Q: What does GGA-PBEsol give for trigonal Pb<sub>3</sub>SiGe<sub>4</sub> (P3m1)?
A: The mass density is 6.799 g/cm³, the average nearest-neighbor distance is 2.569 angstrom, the unit-cell edge length a is 4.318 angstrom, the cell parameter along the c axis is 14.22 angstrom and the mean distance d<sub>avg</sub> of the 4 nearest atoms from the Pb site is 2.727 angstrom.

Task: estimate the PBE+D3(BJ) result for monoclinic ordered WS<sub>1.75</sub>Se<sub>0.25</sub> (Pm).
Answer: calculated VBM–CBM gap 0.9 eV

Q: What does MACE-MPA-0 (machine-learned potential) give for CrVO4 (Cmmm) (started as P2/m)?
A: The total-energy difference E − E_Cmmm is 0.00 meV/atom.

Q: What does GGA-PBEsol give for rhombohedral CSi<sub>9</sub> (R3m)?
A: The average volume per atom is 18 Å3/atom.

Task: estimate the GGA-PBEsol result for monoclinic GeSiN<sub>2</sub>O (P2<sub>1</sub>) (under biaxial strain of -1.5% in the (010) plane).
Answer: lowest optical-branch frequency at the BZ center (negative for an imaginary mode) 159.0 cm-1, mean clamped-ion dielectric constant 3.740 and n<sub>∞</sub> (orientational average) 1.934

Task: estimate the GGA-PBEsol result for Zn4Se2STe (Pm) (-1.5% biaxial strain in the (010) plane).
Answer: unit-cell edge length a 6.834 angstrom, unit-cell edge length b 4.062 angstrom, cell parameter along the c axis 6.838 angstrom, mass density 5.368 g/cm³, average nearest-neighbor distance 2.390 angstrom and shortest S–neighbor distance in the first coordination shell 2.308 angstrom

Task: estimate the HSE06@PBE result for trigonal YLaO<sub>3</sub> (P-3m1) (under biaxial strain of +1.2% in the (0001) plane).
Answer: calculated VBM–CBM gap 5.7 eV

Task: estimate the GGA-PBE result for WMoCuAl5 (P4/mmm).
Answer: unit-cell edge length a 3.778 angstrom, cell parameter along the c axis 8.291 angstrom, mass density 6.710 g/cm³, average nearest-neighbor distance 2.672 angstrom, shortest W–neighbor distance in the first coordination shell 2.672 angstrom and distance from tungsten to the furthest atom in its first coordination sphere 2.735 angstrom

Task: estimate the SevenNet-l3i5 (machine-learned potential) result for tetragonal Al<sub>4</sub>CuRu (I422).
Answer: formation energy -0.4 eV/atom

Q: What does r2SCAN+D3(BJ) give for monoclinic Ga<sub>3</sub>In<sub>5</sub>Se<sub>5</sub>S<sub>3</sub> (Pm) (under biaxial strain of +1% in the (001) plane)?
A: The unit-cell edge length a is 6.778 angstrom, the unit-cell edge length b is 3.887 angstrom, the cell parameter along the c axis is 16.30 angstrom, the mass density is 4.929 g/cm³, the average nearest-neighbor distance is 2.499 angstrom and the shortest Ga–neighbor distance in the first coordination shell is 2.354 angstrom.

Task: estimate the LAK result for Al4 S2 Se1 Te1 (P3m1) (at 1.5 GPa).
Answer: calculated direct band gap 2.047 eV

Task: estimate the rSCAN result for tetragonal Ta<sub>2</sub>TiN<sub>3</sub> (I4/mmm).
Answer: formation energy -1.4 eV/atom